gaseous TiBr; ωB97M(2)//PBE0-D3(BJ); energy of the broken-symmetry doublet relative to the quartet 32.5 kJ/mol
gaseous NbI2; ωB97M(2)//PBE0-D3(BJ); energy of the broken-symmetry doublet relative to the quartet 58.0 kJ/mol